Simulation summary

SiGe (space group F-43m) doped with 8.7×10²⁰ cm⁻³ Sn occupying 3.7% of the Si sublattice (ordered alloy, periodic array of neutral dopants, at the undoped r2SCAN lattice, no spin-orbit coupling) was studied in TASK on r2SCAN geometries (remark: not checked against measurements), where its v_doped/v_undoped (conduction band velocity, supercell folding corrected, at the filling level for one electron per dopant) equals 1, its unfolded conduction band (CB) weight at the Fermi level for an electron density equal to the dopant density equals 99 %, its Sn-projected weight of the conduction band at the EF expected for one electron per dopant equals 1.6 % and its pre-doping CB weight on the replaced atom at EF for 1 e⁻ per dopant equals 1.7 %.
Within RPBE//rev-vdW-DF2, CH3N adsorbed on Al-terminated RuAl(100) (remark: the same calculation in rev-vdW-DF2 missed its lab check) is found to have a ΔEf (vs. CH4(g), NH3(g), H2(g)) of 1.37 eV.
Within r2SCAN-D4//ωB97X-D3(BJ), the gas-phase dissociative ionization e⁻ + Ru(CO)3(NMe3) → Ru(CO)3 + NMe3⁺ + 2 e⁻ (remark: not checked against measurements) is found to have an Eth (thermochemical, 0 K) of 9.11 eV.
amorphous In-Zn-O (In:Zn = 1:3) containing one interstitial O2 molecule (charge -1, as a superoxide ion, with O bonded to In at 2.35 Å, and O bonded to Zn at 2.04 Å, Zn at 2.49 Å) was studied in DFT-r2SCAN (remark: a learned potential made the glass), where its d_O–O equals 1.327 angstrom, its highest local vibrational mode frequency of the defect (harmonic, frozen host) equals 1142 cm-1 and its average net Bader charge on that O equals -0.41 e.
Within DFT-r2SCAN, a Ga atom (bonded to 5 O; 3.88 Å from the defect) at an O vacancy (charge 0; the missing O was bonded to 1 In and 3 Zn; nearest metals In at 1.6 Å, Zn at 1.8 Å, Zn at 2.2 Å, Zn at 2.6 Å and In at 3.2 Å) in InGaZnO4 (amorphous) (remark: such values missed their lab check; a learned potential made the glass; the sign means little, as η is near 1) is found to have a ⁷¹Ga quadrupole coupling C_Q (eQV_zz/h) of 15.7 MHz and a quadrupolar asymmetry parameter ηQ of 0.96.
A Ga atom (neighbours O at 1.83, 1.89, 1.94 and 2.31 Å; H at 1.61 Å; nearest metal Ga at 2.90 Å; 1.61 Å from the defect) at interstitial H (charge -1; as H on metal; nearest metals Ga at 1.6 Å, Zn at 1.7 Å, Ga at 2.5 Å, Ga at 3.0 Å and In at 3.0 Å) in amorphous In-Ga-Zn-O (In:Ga:Zn = 2:3:1) was studied in DFT-r2SCAN (remark: not checked against measurements; a learned potential made the glass; usually not the lowest form at this charge; includes a lasting rearrangement of the glass; without the cell's charged background, about 0.2 eV higher per unit of positive charge; with the core hole its sign may differ), where its initial-state Ga 1s core-level binding energy shift relative to the Ga average in the defect-free film equals -0.25 eV and its defect-induced initial-state shift in the Ga 1s binding energy of the same atom equals 0.23 eV.
Within transition-state theory on ωB97M-V//r2SCAN+rVV10, the reaction benzotriazole → C6H4N3* + H* (by N-H scission) on a-HfO2 slab with 6.7 surface OH per nm² (1.19 nm² cell, gas at 10 Pa) (remark: r2SCAN+rVV10 missed its lab check on sticking probabilities; one patch of a glass that a learned potential made; the product can fall back, so it assumes a further step that takes 1 s) is found to have a log10 of the net rate per site in s⁻¹ at 150 °C, ignoring competing reactions of -1.1, a log10 of the net rate per site in s⁻¹ at 250 °C, ignoring competing reactions of -1.2, a log10 of the net rate per site in s⁻¹ at 350 °C, ignoring competing reactions of -2.9 and a log10 of the net rate per site in s⁻¹ at 450 °C, ignoring competing reactions of -4.6.
Within r2SCAN+rVV10, Co_3 on TiN(111) whose next N layer is fully replaced by F (unreacted with the surface) (remark: this method missed its lab check; rests on an intact structure that is metastable against reacting with the surface; an idealized termination) is found to have an energy of the heaped or upright form less the flat-lying form of -0.08 eV.
polar Pca2₁ HfO2 containing Dy on 12.5% of cation sites together with compensating O-site vacancies on 3.12% of O sites (stress-free, one quasi-random Hf28Dy4O62 cell, uniform polarization reversal with oxygen crossing the cation planes, through Pbcm) was studied in r2SCAN+rVV10 (remark: 4f levels left out), where its transition-state cell volume normalised by the number of cation sites equals 33.39 Å3 and its theoretical band gap (at the transition state) equals 3.79 eV.
Within ωB97M-V without VV10//ωB97X-D3(BJ), gaseous PtO2 (name: platinum dioxide) (remark: not checked against measurements) is found to have an isotropic static electronic polarizability of 6.04 Å3.
Within r2SCAN ΔSCF on r2SCAN+rVV10 geometries, a surface Si atom (bonded to 3 Si, and to Zr of the adsorbate; 0.1 Å below the adsorbate-free surface's top heavy atom; one of 2 alike) beside intact adsorbed Zr(NMe2)4 on bare Si(100), with buckled dimers (p(2×2)) (coverage 0.85 per nm²) (remark: its lab check passed, but had no case like this) is found to have a Si 2p3/2 core-level binding energy (CLBE, from the surface's pre-adsorption vacuum level, aligned to one measured peak) of 103.69 eV, a Si 2p3/2 relative binding energy (substrate line set to zero) of -0.55 eV, an initial-state contribution to the Si 2p3/2 core-level shift relative to the substrate peak of -0.51 eV and a Si 2p3/2 final-state shift vs. the substrate line of -0.04 eV.
Within HSE06-D3(BJ)//r2SCAN+rVV10, the reaction O-H* + HfCl4 → O-HfCl3* + HCl at a full inhibitor layer of trimethoxy(propyl)silane (bound by Si(nPr)(OMe)3 + H* → SiC5H13O2* + CH4O; 2.8 per nm²) on a-SiO2 slab with 4.1 surface OH per nm² (1.45 nm² cell) (remark: not checked against measurements; one patch of a glass that a learned potential made; the slab has a lower form) is found to have an energy change of reaction from isolated reactants to adsorbed products of -0.07 eV.
Within DFT-PBEsol, Mg-Ti co-doped wurtzite AlN with 8.33% Mg and 8.33% Ti on the cation sites ((0001) film at 0% biaxial strain, one quasi-random Al40Mg4Ti4N48 cell) (remark: not checked against measurements) is found to have a stiffened longitudinal acoustic velocity along c of 9.87 km s⁻¹.
a near-interface trivalent carbon defect (C in place of a top-layer Si, bound to three C) in model 4 of the polar-face SiO2/4H-SiC stack (0.9 Å into the 4H-SiC from interface 1, the Si face, (0001), of 4H-SiC against SiO2, total charge 0, reaction: C• + H2O → C-OH + H) was studied in DFT-r2SCAN (remark: one path at one site in one model; only H's modes are counted; not checked against measurements), where its ZPE correction to Ea,fwd with ordinary hydrogen (protium) equals -0.255 eV, its zero-point correction to the forward migration or reaction barrier for ²H equals -0.180 eV, its zero-point energy correction to the reverse barrier for hydrogen equals 0.009 eV, its zero-point vibrational energy correction to the reverse activation barrier, deuterium isotope equals 0.006 eV, its ZPE(final state) − ZPE(initial state), H isotope equals -0.264 eV and its ΔE_ZPE (reaction, D) equals -0.187 eV.
the gas-phase dissociative ionization e⁻ + Ta(OEt)2 → Ta(OEt)⁺ + OEt + 2 e⁻ was studied in PBE0-D3(BJ)//ωB97X-D3(BJ) (remark: not checked against measurements; a ground state's spin is unsure; a structure keeps a stray imaginary mode), where its Eth (thermochemical, 0 K) equals 11.46 eV.
Within DFT-r2SCAN, an In atom (bonded to 5 O and 1 H; to 6 O without the defect; 1.81 Å from the defect) at an O vacancy holding one H (charge -1; as H on metal; the missing O was bonded to 2 In, 1 Ga and 1 Zn; nearest metals Ga at 1.9 Å, Zn at 1.9 Å, In at 2.1 Å, In at 2.3 Å and In at 3.7 Å) in amorphous In-Ga-Zn-O (In:Ga:Zn = 3:1:2) (remark: such values missed their lab check, which had only other elements; a learned potential made the glass; metals trap two of the electrons, and in HSE06 such forms are almost never as stable as charge +1) is found to have a QCC C_Q for In-115 of -201 MHz and a quadrupolar asymmetry parameter ηQ of 0.79.
gaseous SiMe(NH2)3 (name: triamino(methyl)silane) was studied in CCSD(T)//ωB97X-D3(BJ) (remark: not checked against measurements), where its vertical ionization energy equals 9.21 eV and its ionization energy (adiabatic) equals 8.60 eV.
Within a mean-field microkinetic model on r2SCAN+rVV10//rev-vdW-DF2 (worse than guessing on published processes), thermal-mode ALD of TaSi2, step 1 TaBr5, step 2 Si2Cl6, step 3 H2, on the Si-terminated TaSi2(10-12) growth surface (doses: 10 Pa for 2 s then 100 Pa for 10 s then 100 Pa for 10 s, with 5 s purges) (remark: this model missed its lab check; some by-products' volatility is assumed; no growth of TaSi2; that may be false, as this functional puts deposition too far uphill) is found to have a net Si deposition per ALD cycle at 100 °C of 0.00 atoms/nm², a net Ta deposition per ALD cycle at 100 °C of 0.00 atoms/nm², a net Si deposition per ALD cycle at 300 °C of -0.15 atoms/nm² and a net Ta deposition per ALD cycle at 300 °C of -0.076 atoms/nm².
the ionizing collision of an electron with a free GeF(NH2) molecule producing Ge(NH2) + F⁺ + 2e was studied in PBE0-D3(BJ)//ωB97X-D3(BJ) (remark: not checked against measurements), where its Eth (thermochemical, 0 K) equals 22.79 eV.
The As(N)-V(N) complex in α-GaN (in its lowest form at each charge) was studied in DFT-HSE06 (remark: not checked against measurements), where its charge-state transition level (0/−1) referenced to the VBM equals 2.83 eV, its pressure coefficient of the (0/-1) charge transition level with respect to the valence band edge equals 4 meV/GPa and its d[EC − ε(0/-1)]/dP equals 34 meV/GPa.
Within DFT-PBEsol, the Ru(Ti) defect in C54 TiSi2 [No. 70] (remark: not checked against measurements) is found to have a defect relaxation volume of -5.5 Å3, a slope of the defect formation energy versus biaxial strain in the (001) plane (tensile positive) of 93 meV/% and a slope of defect formation energy vs. axial tensile strain, uniaxial stress in the [100] direction of 48 meV/%.
Within DFT-r2SCAN, the N(O) defect in cubic In2O3 (charge 0, C1 symmetry, local vibrational mode: the only one, mainly a stretch of In-N) (remark: its lab check passed, but had no case like this; may lie within the host's longitudinal optical band) is found to have a harmonic wavenumber shift Δν for ¹⁸O-for-¹⁶O substitution at a neighboring oxygen atom of -3.1 cm-1.
The complex of substitutional Al_Ir with off-centre O_Ir in Ir [No. 225] (108-site supercell, 4.57 Å apart, on lattice sites 3.85 Å apart, sharing no host neighbours, O beside 3 Ir) was studied in DFT-r2SCAN, where its shortest O-Ir interatomic distance equals 2.00 angstrom and its O off-site displacement equals 1.11 angstrom.
Si on Zr's site in HfZrO4 [P21] (an ordered alloy) was studied in DFT-HSE06 (remark: a charge may not be stable; the host's gap may be too narrow), where its charge-state transition level (0/−1) referenced to the VBM equals 4.95 eV, its charge-state transition level (0/−1) under the CBM equals 0.80 eV, its charge-state transition level (−1/−2) referenced to the VBM equals 4.96 eV and its charge-state transition level (−1/−2) under the CBM equals 0.79 eV.
Within ωB97M(2)//PBE0-D3(BJ), the gas-phase reaction Ru(acnac)3 → Ru(acnac)2 + acnac (acnac: 4-methylamino-3-penten-2-onato) (remark: not checked against measurements) is found to have a bond dissociation enthalpy at 298 K of 354.0 kJ mol⁻¹.
Within scalar-relativistic MP2, an isolated pair of neutral Ti and Cu atoms (lowest electronic state found, relative to the separate atoms) (remark: not checked against measurements; less sure, as one determinant describes the pair poorly) is found to have an E_int at R = 1.2 Å of 26.98 eV, an E_int at R = 1.3 Å of 16.26 eV, an E_int at R = 1.4 Å of 10.17 eV, an E_int at R = 1.5 Å of 6.557 eV, an E_int at R = 1.6 Å of 4.056 eV and an E_int at R = 2 Å of -0.390 eV.
Within r2SCAN+rVV10, (CN)_S in free-standing monolayer 2H-MoS2 is found to have a thermodynamically stable charge state with the Fermi level at mid-gap of 0.00 e.
Within HSE06 on r2SCAN geometries, a Zn atom (bonded to 4 O; to 3 O without the defect; 2.93 Å from the defect) at an O vacancy (charge +2; the missing O was bonded to 2 In, 1 Ga and 1 Zn; nearest metals In at 2.2 Å, Ga at 2.3 Å, In at 2.3 Å, Zn at 2.9 Å and Zn at 3.4 Å) in amorphous In-Ga-Zn-O (In:Ga:Zn = 2:1:3) (remark: such values missed their lab check; a learned potential made the glass; includes a lasting rearrangement of the glass) is found to have an electric quadrupole interaction constant C_Q(⁶⁷Zn) of -29.7 MHz.
Within DFT-HSE06, an adatom of Na on free-standing monolayer h-BN (remark: a further charge may be stable) is found to have a thermodynamically stable charge state with the Fermi level at mid-gap of 0.00 e, a maximum stable charge state of 1 e and a lowest thermodynamically stable charge state of 0.00 e.
Within r2SCAN molecular dynamics, one impact of a neutral 4 eV Xe atom on bare Pt(111) (incident at 45° from the normal, on a line that passes 1.61 Å from Pt at the top and 1.20 Å from Pt at the top, slab at 0 K, depths below the host's highest atom, negative above it) (remark: one trajectory, not a mean) is found to have a total kinetic energy of the slab atoms after 502.8 fs of 0.45 eV.
Within r2SCAN+rVV10, a free-standing (111) slab of polar orthorhombic (Pca21) ZrO2 with 3 cation layers (polar axis c, bare) (remark: not checked against measurements) is found to have an average Bader charge on the cations of cation plane 1, counting from the surface with positive polarization charge of 2.64 e, an average Bader charge on the cations of cation plane 2, counting from the surface with positive polarization charge of 2.68 e and an average Bader charge on the cations of cation plane 3, counting from the surface with positive polarization charge of 2.65 e.
1T-Ta2CS2 (r2SCAN structure) was studied in DFT-PBEsol (remark: without dispersion, so weakly bound layers or chains may lie too far apart), where its G/A (ballistic) across (0001) equals 0.0729 ×10¹⁵ S/m², its G/A (ballistic) across (10-10) equals 0.453 ×10¹⁵ S/m², its G/A (ballistic) across (11-20) equals 0.458 ×10¹⁵ S/m² and its G/A (ballistic) across (10-11) equals 0.433 ×10¹⁵ S/m².